DFT results

crystal, symmetry, system, theory, remark, result
potassium lithium tantalum oxide KLiTa2O6, No. 65, -, PBEsol, without LO-TO splitting, highest zone-center phonon 915 cm-1
cadmium zinc telluride CdZnTe2, No. 160, "+2% uniaxial strain along [11-20], other dimensions held", bond-order (force field), -, "energy relative to the unstrained cell 2.819 meV/atom; uniaxial stress, positive in tension 1.449 GPa"
calcium iridium oxide Ca2Ir2O5, No. 123, -, MACE-MPA-0 (machine-learned potential), without LO-TO splitting, highest zone-center phonon 884 cm-1
intermetallic Ir7Pt, No. 65, +1.2% biaxial strain in the (010) plane, GFN1-xTB (tight binding), -, "energy relative to the unstrained cell 5.077 meV/atom; mean in-plane stress, positive in tension 3.412 GPa"
cadmium mercury telluride CdHg2Te3, No. 5, +0.75% uniaxial strain along [100], PBEsol, -, "hole mass (harmonic mean over directions) 0.537 m_e; energy relative to the unstrained cell 0.184 meV/atom; uniaxial stress, positive in tension 0.251 GPa"
hafnium zirconium selenide Hf3ZrSe8, No. 12, -, HSE06, "doubtful: the step to a band edge, which was taken from another method's bands, may not hold here", calculated band gap 0.00 eV
strontium zirconium ruthenium oxide Sr2ZrRuO6, No. 87, -0.8% biaxial strain in the (100) plane, MACE-MPA-0 (machine-learned potential), -, "energy relative to the unstrained cell 1.404 meV/atom; mean in-plane stress, positive in tension -2.103 GPa"
copper cobalt tin selenide Cu2CoSnSe4, No. 42, "+3% uniaxial strain along [001], other dimensions held", PBEsol, -, magnetic moment 0.00 μB/atom
lithium indium antimonide Li2InSb, No. 123, "+2.4% biaxial strain in the (001) plane, other dimensions held", PET-OMat-S (machine-learned potential), -, "energy relative to the unstrained cell 5.990 meV/atom; mean in-plane stress, positive in tension 1.661 GPa"
Fe3Co2Pt, P2/m, -0.75% biaxial strain in the (001) plane, PBE, -, magnetic moment 1.97 μB/atom
Re2WS3Se3, -, "isolated sheet, +2% biaxial strain in its plane", r²SCAN, doubtful, ionization potential 4.81 eV
zirconium titanium nitride ZrTi2N3, No. 12, -2.4% biaxial strain in the (010) plane, CHGNet 0.3.0 (machine-learned potential), -, volume 10.3 Å³/atom